Formula  Case  Theory  Remark  Reaction energy for chemisorption from the gas, with reaction at the surface (negative = exothermic) [eV]
acetylacetone (enol) adsorbed on bare Si(111), with adatoms and rest atoms (2×2)  coverage 0.65 per nm², reacted: split into C5H7O2 (on Si) and H (on Si), 1 O-H bond opened  ωB97M-V//r2SCAN+rVV10  the same calculation in r2SCAN+rVV10 missed its lab check; other products may be lower  -2.91
SiHMe3 adsorbed on hydroxylated rutile SnO2(110), with 4.7 terminal OH and 4.7 bridging OH per nm²  coverage 0.78 per nm², reacted: split into SiC3H9 (on O) and OH (with O from the surface, unbound), 1 Si-H bond opened  r2SCAN+rVV10  not checked against measurements; electrons probably enter the slab's conduction band, so it's sensitive to the cell and method; depends on the slab's thickness; other products may be lower  -0.53
adsorbed MoF6 on a bare β-Si3N4 (0001) surface  coverage 0.67 per nm², reacted: split into MoF3 (on N) and 3 × F (on Si), 3 Mo-F bonds opened  r2SCAN+rVV10  not checked against measurements; the surface is metastable, as it has a lower form; other products may be lower  -7.36
SiHCl3/r-TiO2(110) (clean)  coverage 0.87 per nm², reacted: split into SiHCl2 (on O and Ti) and Cl (on Ti), 1 Si-Cl bond opened  HSE06-D3//r2SCAN+rVV10  not checked against measurements; depends on the slab's thickness; other products may be lower  -2.29
SiHCl3 adsorbed at a hydroxylated wurtzite ZnO(0001) surface bearing 5.6 OH in bridging sites per nm²  coverage 0.92 per nm², reacted: split into SiHCl2 (on O) and Cl (on Zn), 1 Si-Cl bond opened  HSE06-D3//r2SCAN+rVV10  not checked against measurements; the slab has an unscreened polarization field; other products may be lower  -3.54
InMe3 adsorbed on GaN(0001), with H on three in four of the top Ga atoms  coverage 0.95 per nm², reacted: split into InCH3 (on Ga), CH3 (on Ga) and CH4 (with H from the surface, unbound), 2 In-C bonds opened  HSE06-D3//r2SCAN+rVV10  not checked against measurements; the slab has an unscreened polarization field; other products may be lower  -3.17
adsorbed (CH3)3Ga on a bare TiC(100) surface  coverage 0.82 per nm², reacted: split into GaC2H6 (on C) and CH3 (on C and Ti), 1 Ga-C bond opened  vdW-DF2  the same calculation in r2SCAN+rVV10 missed its lab check; other products may be lower  -0.84
Hf(NMe2)4 adsorbed on AlN(0001), with OH on three in four of the top Al atoms and H2O on the rest  coverage 1.00 per nm², reacted: HfC8H26N4 (with H2 from the surface, on O), 1 C-H bond opened and 1 N-H bond formed  RPBE-D3//r2SCAN+rVV10  not checked against measurements; the slab has an unscreened polarization field; the surface is metastable, as it has a lower form; other products may be lower  -1.98
SiMe4 adsorbed on bare bixbyite In2O3(111)  coverage 0.56 per nm², reacted: split into SiC3H9 (on O) and CH3 (on O), 1 Si-C bond opened  r2SCAN+rVV10  not checked against measurements; electrons probably enter the slab's conduction band, so it's sensitive to the cell and method; other products may be lower  -0.47
OH adsorbed on bare WC(0001), ending in W  coverage 1.14 per nm², reacted: split into O (on W) and H (on W), 1 O-H bond opened  vdW-DF2  the same calculation in r2SCAN+rVV10 missed its lab check; other products may be lower  -5.30
O2 on clean TaC(100)  coverage 0.78 per nm², reacted: split into 2 × O (on Ta), 1 O-O bond opened  r2SCAN+rVV10  this method missed its lab check; other products may be lower  -6.40
aniline adsorbed on zinc-blende ZnS(110), with one H2S for each top Zn, a third of them split into SH and H  coverage 0.82 per nm², reacted: its N on 1 Zn, H2S came loose from the slab, and in the surface 1 S-Zn bond opened  ωB97M-V//r2SCAN+rVV10  not checked against measurements; other products may be lower  -1.06